Q: What does optB88-vdW//rev-vdW-DF2 give for WAl12 [No. 204]?
A: The E_form is -0.10 eV atom⁻¹.